| Compound | Symmetry | Functional | Result |
|---|---|---|---|
| MgAlB4 | P6/mmm | r²SCAN | DOS within ~0.2 eV of EF 0.105 states/eV per atom |
| ZnSi5 | Cmmm | r²SCAN | atomic volume 14.5 Å3/atom |